DFT results

DFT-PBEsol predicts that the band of the Si-O stretch of O bonded to Ge and Si (mixed with the bend of OH bonded to Ge; Ge-O stretch of O bonded to Ge and Si; 2 modes per cell) at the reacting site before the step Ge-O-H* + Hf(NMe2)4 → Ge-O-Hf(NMe2)3* + HNMe2 (earlier: GeCl4 binds at O-H and loses Cl as HCl, then H2O replaces the grafted group's Cl with OH, releasing HCl (three times)) on (101)-oriented alpha-cristobalite SiO2 with 4.9 Q3 Si-OH surface sites per nm² (A_cell = 1.6 nm²) has an average bond length for the stretching mode of 1.613 angstrom.
DFT-PBEsol gives the band of the O-H stretch of hydrogen-bonded OH bonded to two Zn (one mode per cell) at the reacting site before the step O-H* + O-SiH2(NHtBu)* → (O)2SiH2* + tBuNH2 (earlier: SiH2(NHtBu)2 binds at O-H and loses NHtBu as tBuNH2) on amorphous InGaZnO4 with a surface OH density of 6.9 nm⁻² (A_cell = 1.2 nm²) (remark: one small patch, and a learned potential made the glass) an average bond length for the stretching mode of 0.987 angstrom.